| crystal | case | theory | remark | result |
|---|---|---|---|---|
| clean (110)-oriented NiAl surface | surface Ni atom (bonded to 6 Al and 4 Ni, and to I of the adsorbate; level with the adsorbate-free surface's top heavy atom) beside intact adsorbed SiI4, surface coverage 1.08 nm⁻² | RPBE ΔSCF on r2SCAN+rVV10 geometries | its lab check passed, but had no case like this; at best metastable, as a reacted form is lower | E$_B$(Ni 2p3/2) (E$_F$ = 0, calibrated to one experimental line) 852.61 eV; Ni 2p3/2 chemical shift referenced to the substrate's own Ni 2p3/2 line -0.27 eV |
| bare, unpassivated NiSi(010) (space group No. 62, Pnma setting, b shortest) | surface Ni atom (bonded to 4 Si, and to O of the adsorbate; 0.1 Å above the adsorbate-free surface's top heavy atom) beside intact adsorbed EtCOOH, surface coverage 0.89 nm⁻² | PBEsol ΔSCF on r2SCAN+rVV10 geometries | its lab check passed, but had no case like this; the thin slab distorts; the surface is metastable, as it has a lower form; its calibration, in a metal, may not carry over; at best metastable, as a reacted form is lower; a bond of the surface opens | E$_B$(Ni 2p3/2) (E$_F$ = 0, calibrated to one experimental line) 852.78 eV |